{"formula": "RbLaIn2Cl6", "sg": "R3, rhombohedral", "case": "(10-10) biaxial strain, ε_∥ = +1.6%, ε_⊥ = 0", "xc": "DFT-r2SCAN", "mean distance to the nearest neighbour [Å]": 2.899, "shortest distance from La to its first shell of neighbours [Å]": 2.784, "longest distance from La to its first shell of neighbours [Å]": 2.837}
{"formula": "ordered Ba0.5Ca0.5O", "sg": "P63/mmc, hexagonal", "xc": "HISS", "lowest optical phonon at the zone centre (negative if imaginary) [cm⁻¹]": 69.65}
{"formula": "A15 Mo3Ge", "sg": "Pm-3n, cubic", "xc": "DFT-r2SCAN", "volume [Å³ per atom]": 15}
{"formula": "Ca4PCl5", "sg": "C2/m, monoclinic", "case": "[100] axis strained uniaxially by +2%", "xc": "DFT-PBEsol", "lowest optical phonon at the zone centre (negative if imaginary) [cm⁻¹]": 55.84, "mean electronic relative permittivity": 3.621, "long-wavelength refractive index (mean over directions)": 1.903}
{"formula": "Ti2HfCN2", "sg": "Imm2, orthorhombic", "case": "same cell size and shape as Ti2NbCN2", "xc": "DFT-PBEsol", "resistivity at 300 K [μΩ cm]": 13}
{"formula": "Sn2PbSi", "sg": "I-42d", "case": "-2% uniaxial strain along [110]", "xc": "MACE-MPA-0 (machine-learned potential)", "volume [Å³ per atom]": 33}
{"formula": "NaScS2", "sg": "P-3m1, trigonal", "xc": "WC+SOC", "mean electron effective mass [electron masses]": 0.93}
{"formula": "BaPb2V6O18", "sg": "C2", "xc": "N12", "hole mass (harmonic mean over directions) [m_e]": 4.325}
{"formula": "BAl4Sb5", "sg": "I-4", "xc": "DFT-r2SCAN", "remark": "doubtful", "mean electron effective mass [electron masses]": 0.31}
{"formula": "LuAuSi", "sg": "P63/mmc, hexagonal", "xc": "WC", "remark": "doubtful", "density of states within about 0.2 eV of the Fermi level [states/eV per atom]": 0.353}
{"formula": "TaTiB4", "sg": "Pmmm", "case": "1 + 1 superlattice", "xc": "DFT-HSE06", "density of states within about 0.4 eV of the Fermi level [states/eV per atom]": 0.202}
{"formula": "MnFe2Ru", "sg": "I4/mmm, tetragonal", "xc": "HSEsol", "density of states within about 0.2 eV of the Fermi level [states/eV per atom]": 0.946, "mean Fermi velocity [10⁵ m/s]": 4.126}
{"formula": "In3Ga5P2As6", "sg": "R3m, rhombohedral", "xc": "DFT-r2SCAN", "volume [Å³ per atom]": 24}
{"formula": "MnRuZn4", "sg": "P4/mmm, tetragonal", "xc": "DFT (LDA)", "volume [Å³ per atom]": 13}
{"formula": "InPbTe", "sg": "R-3m, rhombohedral", "case": "same cell size and shape as InGeTe", "xc": "rVV10", "density of states within about 0.2 eV of the Fermi level [states/eV per atom]": 0.211}
{"formula": "Zr4In2BN", "sg": "P-3m1, trigonal", "xc": "MACE-MPA-0 (machine-learned potential)", "shear modulus (Hill average) [GPa]": 54.32, "Young's modulus (Hill average) [GPa]": 140.7, "elastic constant C11 [GPa]": 181.5, "elastic constant C12 [GPa]": 80.82, "elastic constant C13 [GPa]": 78.85, "elastic constant C33 [GPa]": 188.1}
{"formula": "rhombohedral GeTe", "case": "uniaxial ε_[11-20] = +3%, ε_⊥ = 0", "xc": "DFT-PBEsol", "energy relative to the unstrained cell [meV/atom]": 7.336, "uniaxial stress, positive in tension [GPa]": 2.884}
{"formula": "RbCd4P2As", "sg": "R-3m, rhombohedral", "case": "(0001)-plane biaxial strain: +1%", "xc": "BEEF-vdW", "volume [Å³ per atom]": 28}
{"formula": "SrSnS2", "sg": "Pm", "xc": "PET-OMat-S (machine-learned potential)", "remark": "without LO-TO splitting", "highest zone-center phonon frequency [cm⁻¹]": 201}
{"formula": "In5As2Sb3", "sg": "R3m", "case": "+0.75% biaxial strain in the (11-20) plane", "xc": "DFT-PBEsol", "lowest optical phonon at the zone centre (negative if imaginary) [cm⁻¹]": 25.43}
{"formula": "Y3LuO6", "sg": "P3m1, trigonal", "xc": "DFT (LDA)", "mean electron effective mass [electron masses]": 0.79}
{"formula": "NbSi2", "sg": "Cmcm", "case": "+1.2% biaxial strain in the (001) plane", "xc": "rVV10", "density of states within about 0.2 eV of the Fermi level [states/eV per atom]": 0.443, "energy relative to the unstrained cell [meV/atom]": 3.596, "mean in-plane stress, positive in tension [GPa]": 3.069}
{"formula": "Mg2KInS4", "sg": "I-42m, tetragonal", "xc": "MACE-MPA-0 (machine-learned potential)", "remark": "without LO-TO splitting", "highest zone-center phonon frequency [cm⁻¹]": 306}
{"formula": "Ga3PNSb", "sg": "Cm", "xc": "r²SCAN+SOC", "remark": "doubtful: it includes the strain energy of another functional's geometry", "energy of mixing from Ga3P2Sb and Ga3N2Sb in the Cm structure [meV/atom]": 161.9}
{"formula": "Hf2Ge", "sg": "I4/mcm, tetragonal", "xc": "DFT-HSE06", "density of states within about 0.2 eV of the Fermi level [states/eV per atom]": 0.343}
{"formula": "NbMoS4", "sg": "Pm, monoclinic", "xc": "DFT-r2SCAN", "density of states within about 0.4 eV of the Fermi level [states/eV per atom]": 0.484}
{"formula": "Bi2Sb2SSeTe4", "sg": "Cm, monoclinic", "xc": "DD-r²SCANH", "calculated smallest direct gap [eV]": 0.755}
{"formula": "PbCdSn2Sb4", "sg": "I-4, tetragonal", "case": "(001)-plane biaxial strain: +1.6%", "xc": "DFT-r2SCAN", "remark": "without LO-TO splitting", "highest zone-center phonon frequency [cm⁻¹]": 169}
{"formula": "LaYV2O8", "sg": "I-4m2", "xc": "WC", "volume [Å³ per atom]": 14}
{"formula": "LiCd2GaS4", "sg": "I-42m", "case": "on the lattice of LiZn2GaS4", "xc": "DFT-HSE06", "calculated smallest direct gap [eV]": 3.471}
{"formula": "Ni2AuAl", "sg": "P4/mmm", "case": "on the lattice of Ni2AuGa", "xc": "DFT-PBEsol", "remark": "doubtful: the average over energy may be far from the value at the Fermi level itself, and can even change the other way", "density of states within about 0.2 eV of the Fermi level [states/eV per atom]": 0.360}
{"formula": "Mn2InC2", "sg": "Cmmm, orthorhombic", "xc": "AM05", "remark": "not the ground state", "net magnetic moment [μB per atom]": 1.1}